compound; symmetry; system; theory; remark; surface energy [J/m2]
SnS2; I-42d; (110) surface, 7.8 Å film; MS2; doubtful: it includes the strain energy of another functional's geometry; 0.60
rhombohedral ordered Hg0.5Zn0.5Se; R3m; (11-20)-oriented surface, 6.3-Å-thick slab; SevenNet-l3i5 (machine-learned potential); -; 0.21
δ-Al3Ni2; -; (0001)-oriented surface, 9.8-Å-thick slab; DFT-PBE; -; 1.68
rhombohedral Ta3Zr2; R-3m; (0001)-oriented surface, 14.6-Å-thick slab; DFT-PBEsol; -; 2.01
ZrNiAl-type AlPdY; -; (10-10)-oriented surface, 12.4-Å-thick slab; PET-MAD-S 1.6 (machine-learned potential); -; 1.50
hexagonal Ge3C; P-6m2; (11-20)-oriented surface, 7.2-Å-thick slab; DFT-PBEsol; -; 0.10
tetragonal Ga2InPAs2; I-4m2; (100)-oriented surface, 4.0-Å-thick slab; PET-OMat-S (machine-learned potential); -; 0.43
rhombohedral LaGaO3; R-3c; (11-20) surface, 5.6 Å film; DFT-PBE; -; 0.78
hexagonal LiRbO; P6_3/mmc; (11-20)-oriented surface, 5.1-Å-thick slab; DFT (LDA); -; 0.54
Ag3As; P63/mmc; (0001) surface, 7.2 Å film; DFT-PBE; -; 0.59
orthorhombic TiHfN; Cmmm; (010)-oriented surface, 11.2-Å-thick slab; PET-OMat-S (machine-learned potential); -; 2.22
B2 nickel monoaluminide; Pm-3m; (110)-oriented surface, 10.1-Å-thick slab; DFT (LDA); -; 1.95
monoclinic Al4GeO8; C2/m; (001)-oriented surface, 22.8-Å-thick slab; DFT-PBE; -; 1.41
PtNiGe2; P21/m; (010) surface, 3.6 Å film; DFT (LDA); -; 1.48
elemental ruthenium; -; (0001)-oriented surface, 17.0-Å-thick slab; DFT-PBE; -; 2.60
monoclinic VTiTa2C4; C2/m; (010)-oriented surface, 7.7-Å-thick slab; DFT-PBEsol; -; 3.67